DFT results

At the r2SCAN+rVV10 level, TlBaBr3 (space group Cmcm, No. 63) shows an electron DOS mass mde of 0.59 m_e, a conduction band effective density of states Nc at room temperature of 1.1e+19 cm^-3, a splitting between the lowest and second-lowest conduction bands of 0.61 eV, an effective mass of a hole (m*h) of 2.1 m_e, a valence-band density-of-states effective mass of 1.8 m_e and a VB effective density of states at room temperature of 6e+19 cm^-3.

At the r2SCAN+U level, 1T-Li2MnO2 shows an electron DOS mass mde of 0.50 m_e, a conduction band effective density of states Nc at room temperature of 8.9e+18 cm^-3, a gap to the next-higher conduction band in the same spin channel of 0.91 eV, an effective mass of a hole (m*h) of 6.6 m_e, a valence-band density-of-states effective mass of 7.9 m_e and a VB effective density of states at room temperature of 5.6e+20 cm^-3.

At the r2SCAN+U level, SrVMoO6 (space group P1, No. 1) shows an electron DOS mass mde of 8.6 m_e, a conduction band effective density of states Nc at room temperature of 6.3e+20 cm^-3, a gap to the next-higher conduction band in the same spin channel of 0.21 eV, an energy separation to the opposite-spin conduction band minimum of 0.24 eV, an effective mass of a hole (m*h) of 16 m_e and a valence-band density-of-states effective mass of 10 m_e.

At the r2SCAN+rVV10 level, PdSb2F12 (space group P-1, No. 2) shows an electron DOS mass mde of 12 m_e, a conduction band effective density of states Nc at room temperature of 1e+21 cm^-3, a splitting between the lowest and second-lowest conduction bands of 2.42 eV, an effective mass of a hole (m*h) of 21 m_e, a valence-band density-of-states effective mass of 21 m_e and a VB effective density of states at room temperature of 2.3e+21 cm^-3.

At the r2SCAN level, Cs3Er(PO4)2 (space group P-3m1, No. 164) shows an electron DOS mass mde of 0.52 m_e, a conduction band effective density of states Nc at room temperature of 9.4e+18 cm^-3, a splitting between the lowest and second-lowest conduction bands of 0.51 eV, an effective mass of a hole (m*h) of 5.6 m_e, a valence-band density-of-states effective mass of 12 m_e and a VB effective density of states at room temperature of 1.1e+21 cm^-3.

According to r2SCAN+rVV10, C15H13FN2O (space group C2) has an electron DOS mass mde of 3.1 m_e, a conduction band effective density of states Nc at room temperature of 1.4e+20 cm^-3, a splitting between the lowest and second-lowest conduction bands of 0.04 eV, an effective mass of a hole (m*h) of 4.0 m_e, a valence-band density-of-states effective mass of 9.4 m_e and a VB effective density of states at room temperature of 7.3e+20 cm^-3.

At the r2SCAN+rVV10 level, Tl2PdI2Cl2 (space group Pmm2, No. 25) shows an electron DOS mass mde of 0.92 m_e, a conduction band effective density of states Nc at room temperature of 2.2e+19 cm^-3, a splitting between the lowest and second-lowest conduction bands of 2.75 eV, an effective mass of a hole (m*h) of 0.66 m_e, a valence-band density-of-states effective mass of 0.60 m_e and a VB effective density of states at room temperature of 1.2e+19 cm^-3.

According to r2SCAN+rVV10, Rb4Re6S13 (space group C2/c) has an electron DOS mass mde of 3.5 m_e, a conduction band effective density of states Nc at room temperature of 1.6e+20 cm^-3, a splitting between the lowest and second-lowest conduction bands of 0.00 eV, an effective mass of a hole (m*h) of 1.8 m_e, a valence-band density-of-states effective mass of 2.2 m_e and a VB effective density of states at room temperature of 8.1e+19 cm^-3.

At the r2SCAN level, Na3MoN3 (space group Cc, No. 9) shows an electron DOS mass mde of 1.0 m_e, a conduction band effective density of states Nc at room temperature of 2.5e+19 cm^-3, a splitting between the lowest and second-lowest conduction bands of 0.91 eV, an effective mass of a hole (m*h) of 5.2 m_e, a valence-band density-of-states effective mass of 4.6 m_e and a VB effective density of states at room temperature of 2.5e+20 cm^-3.

According to r2SCAN+rVV10, ordered Rb0.5K0.5CaSb (space group P4mm, No. 99) has an electron DOS mass mde of 0.74 m_e, a conduction band effective density of states Nc at room temperature of 1.6e+19 cm^-3, a splitting between the lowest and second-lowest conduction bands of 0.16 eV, an effective mass of a hole (m*h) of 3.0 m_e, a valence-band density-of-states effective mass of 9.3 m_e and a VB effective density of states at room temperature of 7.1e+20 cm^-3.

At the r2SCAN+rVV10 level, RbNaLiSb (space group R3m) shows an electron DOS mass mde of 0.17 m_e, a conduction band effective density of states Nc at room temperature of 1.8e+18 cm^-3, a splitting between the lowest and second-lowest conduction bands of 3.30 eV, an effective mass of a hole (m*h) of 0.87 m_e, a valence-band density-of-states effective mass of 2.6 m_e and a VB effective density of states at room temperature of 1e+20 cm^-3.

According to r2SCAN, Sr2AgNpO6 (space group C2/m, No. 12) has an electron DOS mass mde of 12 m_e, a conduction band effective density of states Nc at room temperature of 1e+21 cm^-3, a gap to the next-higher conduction band in the same spin channel of 1.27 eV, an effective mass of a hole (m*h) of 2.3 m_e, a valence-band density-of-states effective mass of 3.4 m_e and a VB effective density of states at room temperature of 1.6e+20 cm^-3.

According to r2SCAN+rVV10, C12H23Al2NO (space group P-1) has an electron DOS mass mde of 14 m_e, a conduction band effective density of states Nc at room temperature of 1.4e+21 cm^-3, a splitting between the lowest and second-lowest conduction bands of 0.00 eV, an effective mass of a hole (m*h) of 9.4 m_e, a valence-band density-of-states effective mass of 8.7 m_e and a VB effective density of states at room temperature of 6.4e+20 cm^-3.

At the r2SCAN level, PbPtNpO6 (space group P-31c, No. 163) shows an electron DOS mass mde of 24 m_e, a conduction band effective density of states Nc at room temperature of 2.9e+21 cm^-3, a gap to the next-higher conduction band in the same spin channel of 0.00 eV, an effective mass of a hole (m*h) of 2.0 m_e, a valence-band density-of-states effective mass of 4.4 m_e and a VB effective density of states at room temperature of 2.3e+20 cm^-3.

At the r2SCAN+rVV10 level, C7H5BrClNO2 (space group P1, No. 1) shows an electron DOS mass mde of 4.9 m_e, a conduction band effective density of states Nc at room temperature of 2.7e+20 cm^-3, a splitting between the lowest and second-lowest conduction bands of 0.01 eV, an effective mass of a hole (m*h) of 43 m_e, a valence-band density-of-states effective mass of 17 m_e and a VB effective density of states at room temperature of 1.8e+21 cm^-3.

According to r2SCAN, Na2V3SeS6 (space group Amm2, No. 38) has an electron DOS mass mde of 0.94 m_e, a conduction band effective density of states Nc at room temperature of 2.3e+19 cm^-3, a gap to the next-higher conduction band in the same spin channel of 0.17 eV, an effective mass of a hole (m*h) of 3.4 m_e, a valence-band density-of-states effective mass of 5.1 m_e and a VB effective density of states at room temperature of 2.9e+20 cm^-3.